DFT results

Q: What does DFT-PBEsol give for Ru2FeAl (Fm-3m) (+0.8% biaxial strain in the (110) plane) (remark: not the ground state)?
A: The density of electronic states g(E) within roughly 0.2 eV on either side of the Fermi level is 0.727 states/eV per atom, the mean carrier speed at the Fermi energy is 3.148 10⁵ m/s, the spin polarisation near the Fermi level is 57.99 %, the largest local spin magnetic moment μ_spin is 2.624 μB, the magnetocrystalline anisotropy energy (MAE, easy axis positive) is 0.003 meV atom⁻¹ and the magnetocrystalline anisotropy constant K (K > 0 for an easy axis) is 0.043 MJ/m³.

Task: estimate the DFT-PBEsol result for AlMoIrRh (Pmmm).
Answer: density of electronic states g(E) within roughly 0.2 eV on either side of the Fermi level 1.019 states/eV per atom, mean carrier speed at the Fermi energy 3.223 10⁵ m/s, shear modulus (VRH average) 61.87 GPa, Hill-averaged Young's modulus 171.9 GPa, VRH Poisson's ratio 0.389 and polycrystalline longitudinal sound velocity 5.289 km s⁻¹

Q: What does AM05 give for Y3PdAg2 (P4/mmm)?
A: The density of electronic states g(E) within roughly 0.2 eV on either side of the Fermi level is 0.792 states/eV per atom.

Task: estimate the DFT-HSE06 result for Pt3Cu2 (R-3m) (at 20 GPa).
Answer: density of electronic states g(E) within roughly 0.2 eV on either side of the Fermi level 0.464 states/eV per atom

Task: estimate the HSE12s result for TiRuNi2Ge2 (P4mm).
Answer: density of electronic states g(E) within roughly 0.2 eV on either side of the Fermi level 0.496 states/eV per atom, elastic stiffness constant C11 204.3 GPa, elastic stiffness constant C12 216.1 GPa, elastic stiffness constant C13 158.8 GPa, elastic stiffness constant C33 277.1 GPa and elastic stiffness constant C44 -463.4 GPa

Task: estimate the DFT-HSE06 result for anti-rutile Ti2N (ε_biax = -1.2% in the (100) plane) (remark: doubtful: the k-mesh, or the interpolation on it, may be too coarse).
Answer: density of electronic states g(E) within roughly 0.2 eV on either side of the Fermi level 0.332 states/eV per atom

Q: What does DFT-PBEsol give for PbPdBN (P4/nmm)?
A: The density of electronic states g(E) within roughly 0.2 eV on either side of the Fermi level is 0.142 states/eV per atom.

Q: What does DFT-PBEsol give for MnFeGe (Pmmn) (ε_biax = +2.4% in the (001) plane)?
A: The density of electronic states g(E) within roughly 0.2 eV on either side of the Fermi level is 0.591 states/eV per atom, the spin polarisation near the Fermi level is -44.00 %, the largest local spin magnetic moment μ_spin is 2.803 μB, the magnetocrystalline anisotropy energy (MAE, easy axis positive) is -0.089 meV atom⁻¹, the magnetocrystalline anisotropy constant K (K > 0 for an easy axis) is -1.099 MJ/m³ and the mL (most magnetic element) is 0.026 μB.

Q: What does DFT-PBEsol give for Mg5Lu (P4/mmm)?
A: The density of electronic states g(E) within roughly 0.2 eV on either side of the Fermi level is 0.488 states/eV per atom.

Task: estimate the DFT-PBEsol result for tetragonal WB.
Answer: density of electronic states g(E) within roughly 0.2 eV on either side of the Fermi level 0.295 states/eV per atom, shear modulus (VRH average) 218.2 GPa, Hill-averaged Young's modulus 545.0 GPa, elastic stiffness constant C11 591.9 GPa, elastic stiffness constant C12 244.6 GPa and elastic stiffness constant C13 242.1 GPa
In the lab, WB (β, orthorhombic Bf CrB-type, Cmcm) shows a Young's modulus of 608 GPa.

Q: What does mBEEF give for cubic LaTiO3 (P = 4 GPa)?
A: The density of electronic states g(E) within roughly 0.2 eV on either side of the Fermi level is 0.425 states/eV per atom.

Q: What does DFT-r2SCAN give for GdCu2 (Imma)?
A: The density of electronic states g(E) within roughly 0.2 eV on either side of the Fermi level is 0.646 states/eV per atom, the spin polarisation near the Fermi level is 6.69 % and the largest local spin magnetic moment μ_spin is 7.199 μB.